Computed values

## corundum (Al2O3), lead replacing aluminum (Pb_Al), in its lowest form at each charge
DFT-r2SCAN results
remark: the supercell may bias an open shell's anisotropy; not checked against measurements
slope of the defect formation energy versus biaxial strain in the (001) plane (tensile positive) for charge state 0: -487 meV/%
strain derivative of the defect formation energy under uniaxial tension along [100], charge state 0: -172 meV/%

## the first transition state in the aqueous cleavage of the Al-As bond of Al(OH)2(H2O)-AsH2 (a cluster model of AlAs) by OH⁻, 3 further explicit waters, etchant at 1 mol/L, hydrolysis; at this point: Al-As breaks
ωB97M-V/SMD//B3LYP-D4 results
Wiberg index of the scissile Al–As bond to the leaving group: 0.15
IAO atomic charge at the Al centre: 1.48 e
charge of the departing As atom in the intrinsic atomic orbital basis: -0.70 e

## gaseous Sn(vinyl), name: vinyltin
binary-encounter-Bethe (BEB) theory on G0W0 levels//ωB97X-D3(BJ) results
remark: this method missed its lab check
peak value of the total electron ionisation cross-section Q_ion: 10.5 Å²

## amorphous phase of In-Ga-Zn-O with 2:1:1 cation stoichiometry, O atom (bonded to 2 In and 1 Ga; 3.47 Å from the defect) at an O vacancy with one H 2.1 Å away (charge -1; as H on metal; the missing O was bonded to 2 In and 1 Ga; the metals nearest to the vacant site are Ga at 1.5 Å, In at 1.7 Å, In at 2.3 Å, Ga at 3.8 Å and In at 3.9 Å)
DFT-r2SCAN results
remark: such values missed their lab check; a learned potential made the glass; metals trap two of the electrons, and in HSE06 such forms are almost never as stable as charge +1
electric quadrupole coupling constant C_Q of the O-17 nucleus: 5.34 MHz
η (EFG): 0.52

## amorphous In-Zn oxide (In:Zn = 2:1), In atom (bonded to 6 O at 2.17 to 2.42 Å), defect-free, quenched sample 6
DFT-r2SCAN results
remark: such values missed their lab check, which had only other elements; a learned potential made the glass
¹¹⁵In quadrupolar coupling constant C_Q: 219 MHz
η (EFG): 0.23

## third transition state in the aqueous cleavage of the Ti-O bond of Ti(OH)3-OTi(OH)3 (a cluster model of TiO2) by two HF, 3 further explicit waters, etchant at 1 mol/L, its parts already together, a path on which the metal first binds the new group; at this point: Ti-O breaks
B3LYP-D4/C-PCM results
interatomic distance r(Ti-O) for the bond to the departing group: 2.864 Å
magnitude of the imaginary vibrational frequency: 63 cm-1

## LaLuO3 with the perovskite structure, (111) film at 0% biaxial strain, space group Pnma
r2SCAN+rVV10 results
remark: not checked against measurements
strain energy referenced to the fully relaxed, stress-free cell: 10.0 meV per formula unit
average in-plane stress (tensile positive): -1.4 GPa

## indium zinc oxide (amorphous, 1 In per 1 Zn), O atom (neighbours Zn at 1.94 Å (which has 3 O), Zn at 2.00 Å (4 O), In at 2.21 Å (6 O), In at 2.25 Å (6 O); 2.89 Å from the defect) at an O vacancy holding two H (charge 0; as two H on metals; the missing O was bonded to 3 In; nearest metals In at 1.9 Å, In at 2.3 Å, In at 2.4 Å, Zn at 3.2 Å and Zn at 3.3 Å)
HSE06 on r2SCAN geometries results
remark: such values missed their lab check; a learned potential made the glass; includes a lasting rearrangement of the glass
electric quadrupole coupling constant C_Q of the O-17 nucleus: 1.38 MHz
η (EFG): 0.85

## interstitial H in amorphous In-Ga-Mg oxide (In:Ga:Mg = 1:1:1), mean over sites
HISS + transition-state theory with r2SCAN prefactors results
remark: a learned potential made the glass; not checked against measurements; only 9 of 18 sites gave a value; a larger cell would probably lower r2SCAN's barrier at some sites
log10 of the rate in Hz at 100 °C for the lowest-barrier hop that takes H off a metal and into a hydroxyl, charge -1: -3.9
log10 of the rate in Hz at 250 °C for the lowest-barrier hop that takes H off a metal and into a hydroxyl, charge -1: 1.0
log10 of the rate in Hz at 400 °C for the lowest-barrier hop that takes H off a metal and into a hydroxyl, charge -1: 3.7

## gallium zinc oxide (amorphous, 1 Ga per 2 Zn), Ga atom (with a share of the trapped electrons; neighbours O at 1.91 and 1.93 Å; nearest metal Zn at 2.57 Å; 2.3 Å from the defect) at an O vacancy holding one H (charge -1; as H on metal; the missing O was bonded to 1 Ga and 3 Zn; nearest metals Zn at 1.8 Å, Zn at 1.9 Å, Ga at 2.3 Å, Zn at 2.4 Å and Zn at 3.3 Å)
r2SCAN ΔSCF results
remark: not checked against measurements; a learned potential made the glass; metals trap two of the electrons, and in HSE06 such forms are almost never as stable as charge +1; includes a lasting rearrangement of the glass; without the cell's charged background, about 0.2 eV higher per unit of positive charge
Ga 2p binding energy relative to the average for gallium in the defect-free film: 0.10 eV

## bixbyite In2O3 (space group Ia-3), Fe on In's site, S6-symmetric In site, charge +2, 3 unpaired electrons
PBEsol (partly with r2SCAN force constants) + T-matrix results
remark: not checked against measurements; the defect's scattering is probably a little low; a charged defect's resonance can depend on the cell's size; leaves out scattering by the defect's spin or reorientation; the change in the bonds probably reaches beyond the atoms calculated
lowest frequency of resonant phonon scattering, identified from phase shifts, sharp or broad: 2.9 THz

## cubic GaP (space group F-43m), decohesion between adjacent (111) planes, cut between atomic planes 2.36 Å apart, with Ga outermost on one side and P on the other
PBEsol on rescaled r2SCAN geometries results
remark: not checked against measurements
maximum traction under rigid separation (estimated at the r2SCAN peak-traction opening): 19.8 GPa

## (001)-oriented polar orthorhombic ZrO2 (space group Pca2_1) between short-circuited (0001)-oriented rhenium electrodes, 8 cation planes thick, hcp Re strained to fit the film, abrupt single-domain model, polarization counted from cubic fluorite
PBEsol on r2SCAN+rVV10 geometries results
remark: the same calculation in HSE06 missed its lab check; the electrode is strained by up to 6.0%
electron Schottky barrier height with polarization pointing away from the interface: 1.18 eV
electron SBH at the interface on the head side of the polarization vector: 2.01 eV
hole barrier Φ_h at the interface with negative bound polarization charge: 2.69 eV
hole Schottky barrier height with polarization pointing toward the interface: 1.86 eV

## solid Hf(C15H39N4Si3)(NHtBu) (C15H39N4Si3 has SMILES C[Si](C)(C)[N-]CCN(CC[N-][Si](C)(C)C)CC[N-][Si](C)(C)C), molecular crystal, space group Cc, 2 formula units per primitive cell, hypothetical packing copied from the Zr analogue, an ordered model of a disordered crystal
r2SCAN+rVV10//rev-vdW-DF2 results
remark: the same calculation in rev-vdW-DF2 missed its lab check on differences between like compounds; melting and decomposition are ignored
decadic logarithm of the saturation pressure p_sat in Pa at 25 °C: -6.3
decadic logarithm of the saturation pressure p_sat in Pa at 150 °C: 0.7
decadic logarithm of the saturation pressure p_sat in Pa at 200 °C: 2.5
decadic logarithm of the saturation pressure p_sat in Pa at 250 °C: 3.9
temperature at which the vapour pressure of the solid reaches 1 Torr: 463 K

## wurtzite ZnO(10-10), hydroxylated with 3.0 nm⁻² terminal OH, 3.0 nm⁻² bridging OH and 3.0 nm⁻² H2O, reaction O-H* + BCl3 → O-BCl2* + HCl (first ligand exchange), 1.34 nm² cell
rev-vdW-DF2//r2SCAN+rVV10 results
remark: not checked against measurements
reaction energy ΔE, separated reactants → separated products, at the most favorable site found: -1.07 eV

## hexagonal La2O3 (space group P-3m1), Sc on La's site, charge -1, spin 1/2, about Cs symmetry, nucleus: La with 7 O at 2.33 to 2.77 Å, 6.73 Å from the atom with the most spin, mean of 2 alike
PBEsol on HSE06 geometries results
remark: hardly checked against measurements for such a metal; the cell is far too small for this state; the orbital term is left out, and may be large; the isotropic part lacks core polarization
¹³⁹La isotropic hyperfine coupling constant: 13.8 MHz
anisotropic ¹³⁹La hyperfine coupling constant b (A∥ = a + 2b): -0.26 MHz

## reaction Ni(tmeda)(CH3)Cl* → Ni(tmeda)Cl* + CH3* on Ni(111), tmeda: tetramethylethylenediamine
r2SCAN+rVV10//rev-vdW-DF2 results
remark: this method puts whole depositions too far uphill
reaction energy for separately adsorbed reactants and products: -0.97 eV

## R3m phase of InGaZnO4 with germanium impurities occupying 4% of the zinc lattice sites (4.9×10²⁰ per cm³), crystal with Ga and Zn in separate layers, periodic array of neutral dopants, at the undoped r2SCAN lattice, no spin-orbit coupling
DFT-r2SCAN results
remark: not checked against measurements
number of free electrons per dopant atom: 2

## subsurface B interstitial in Si-terminated h-MoSi2(10-11), 1.4 B atoms/nm², most stable site 2.15 to 4.3 Å deep
BEEF-vdW on rescaled rev-vdW-DF2 geometries results
remark: the same calculation in rev-vdW-DF2 missed its lab check on pure metals
boron absorption energy (gas reference: BH3 minus 3/2 H2, negative for exothermic uptake): 0.44 eV
energy difference ΔE with respect to B at the surface adsorption site: 1.20 eV

## gas-phase conversion of W(CH3)6 to W(SiH3)(CH3)5 via silylation by SiH4 with release of CH4
ωB97X-D3(BJ) results
entropy of the singlet transition state relative to the separated reactants at 298 K and 1 bar: -175.4 J/(mol K)
ZPE contribution to ΔH‡ relative to the separated reactants on the singlet surface: 14.9 kJ mol⁻¹

## adsorbate-free NiAl(110), etch step CHF3(g) → CHF (on 1 Ni) + 2 F (each on 1 Al) (CHF3 breaking its C-F bond), 0.92 nm² cell
transition-state theory on RPBE//r2SCAN+rVV10 results
remark: not checked against measurements; its electronic state is in doubt
log10 of the reaction rate per free site (s⁻¹) from the gas at 1 Torr and 25 °C: -17.8
log10 of the reaction rate per free site (s⁻¹) from the gas at 1 Torr and 250 °C: -8.5
log10 of the reaction rate per free site (s⁻¹) from the gas at 1 Torr and 600 °C: -3.2

## indium gallium oxide (amorphous, 3 In per 1 Ga), O atom (bonded to 3 In; 3.81 Å from the defect) at an O vacancy holding one H (charge +1; as H on metal; the missing O was bonded to 4 In; nearest metals In at 2.0 Å, In at 2.2 Å, In at 2.4 Å, In at 2.6 Å and In at 3.3 Å)
DFT-r2SCAN results
remark: such values missed their lab check; a learned potential made the glass
electric quadrupole coupling constant C_Q of the O-17 nucleus: 4.61 MHz
η (EFG): 0.54

## the reaction AlI* → Al* + I* on Al/Rh-terminated RhAl(110) precovered with 8.9 O per nm², 1.01 nm² cell
RPBE//rev-vdW-DF2 results
remark: the surface itself rearranges; may include a further rebuilding of the surface
intrinsic activation energy of the surface step, from the adsorbed reactant: 1.13 eV
reverse barrier referenced to the products adsorbed separately: 0.74 eV
transition-state destabilization relative to the clean surface, both energies referenced to the gas (positive = less stable): -0.41 eV

## H-capped 4H-SiC(0001) with 3.1 H per nm² swapped for Br (one H on every top Si before exchange), reaction H(surface) + 1/2 Br2(g) → Br(surface) + 1/2 H2(g), 0.98 nm² cell
rev-vdW-DF2//r2SCAN+rVV10 results
remark: r2SCAN+rVV10 missed its lab check on metals; on the hexagonally stacked one of this polytype's two terraces
mean energy of reaction for building up this coverage from zero: -1.35 eV

## O vacancy near the Al2O3/Ga-terminated GaSb(001) interface, 0.2 Å into the amorphous Al2O3 from interface 1, the upper cation-terminated (001) face of GaSb against Al2O3, total charge +1, reaction: H in the O vacancy → the vacancy + H on a nearby anion
HISS results
remark: one path at one site in one model; the products have a lower arrangement; not checked against measurements
E_TS − E_FS: 0.79 eV
reaction energy: 1.28 eV

## gas-phase dissociative ionization e⁻ + NbF4(NEtMe) → NbF3(NEtMe)⁺ + F + 2 e⁻
ωB97M-V//ωB97X-D3(BJ) results
remark: not checked against measurements
0 K thermochemical limit for the reaction: 12.10 eV

## PbZrO3 (space group Pbam), Cr on Pb's site, on the 4g site with 4 O neighbours at a mean 2.50 Å
DFT-r2SCAN results
Bader charge on Cr for defect charge state q = +4: 2.19 e
Bader charge on Cr for defect charge state q = +3: 2.10 e
Bader charge on Cr for defect charge state q = +1: 1.79 e
Bader charge on Cr for defect charge state q = 0: 1.38 e
Bader charge on Cr for defect charge state q = -2: 1.30 e

## α-Ga2O3 (R-3c) doped with Zr on 3.12% of the Ga sites (1.3×10²¹ cm⁻³), periodic array of neutral dopants, at the undoped r2SCAN lattice, no spin-orbit coupling
DFT-r2SCAN results
remark: not checked against measurements
penetration of the Fermi level into the conduction band: 1.230 eV

## zinc blende InP (space group F-43m), osmium replacing indium (Os_In), net spin 0 μB at charge +1 and 1 μB at charge 0
r2SCAN + one-dimensional multiphonon theory with HSE06 coupling results
remark: other routes probably dominate; such values missed their lab check badly, and real capture can be far faster
hole-capture cross section of the 0 charge state at 300 K, direct multiphonon process: 3.3e-23 cm²

## a-InGaZnO4 (cooling rate 3 K/ps), O atom (neighbours Ga at 1.82 Å (which has 4 O), Ga at 1.83 Å (4 O), Zn at 2.00 Å (4 O)), defect-free, quenched sample 7, 1 eV broadening, energy scale calibrated to ZnO's measured peak
LAK with a full core hole on r2SCAN geometries results
remark: not checked against measurements; a learned potential made the glass
cross section at the 1st of 2 maxima in the O K-edge NEXAFS spectrum: 0.96 Mb
cross section at the 2nd of 2 maxima in the O K-edge NEXAFS: 0.94 Mb

## (2×2)-O_fcc/Ir(111) at θ_O = 0.25, C atom (bonded to O and Co, and to Ir of the surface; one of 2 alike) of intact adsorbed dicobalt hexacarbonyl tert-butylacetylene, coverage 0.98 per nm²
RPBE ΔSCF on r2SCAN+rVV10 geometries results
remark: its lab check passed, but had no case like this; at best metastable, as a reacted form is lower
binding energy of the C 1s photoemission line (zero at the Fermi level, calibrated using one measured line): 285.61 eV

## indium gallium oxide (amorphous, 1 In per 5 Ga), metal atom (of those within 4 Å) whose 1s level changes most at an O vacancy (charge +2)
HSE06 on r2SCAN geometries results
remark: such values missed their lab check, which had only other elements; a learned potential made the glass; some sites aren't minima in HSE06; most sites include a lasting rearrangement of the glass
mean absolute nuclear quadrupole coupling constant C_Q of indium-115 across 6 sites where that atom is indium: 270 MHz
smallest ¹¹⁵In NMR quadrupolar coupling magnitude C_Q among 6 sites where the atom in question is indium: 174 MHz
¹¹⁵In quadrupole coupling e²qQ/h (C_Q), largest magnitude among 6 sites occupied by In: 388 MHz
¹¹⁵In C_Q magnitude std. dev. (1σ, 6 In sites): 91 MHz